Simulation summary

hexagonal La2O3, Ge replacing La complexed with Si replacing La, defect charge +1, electron spin 1/2, point symmetry ~C1
functional: r²SCAN on HSE06 geometries
remark: this charge is never the stable one
spin population summed over all Ge atoms: 0.48 electrons
spin population summed over all La atoms: 0.03 electrons
spin population summed over all O atoms: 0.49 electrons
spin population summed over all Si atoms: 0.00 electrons

hexagonal GeO2, Hf replacing Ge complexed with Hf replacing Ge, defect charge +1, electron spin 1/2, point symmetry ~C1
functional: PBEsol on HSE06 geometries
remark: a lower, rearranged state exists
spin population summed over all Ge atoms: 0.00 electrons
spin population summed over all Hf atoms: -0.02 electrons
spin population summed over all O atoms: 1.03 electrons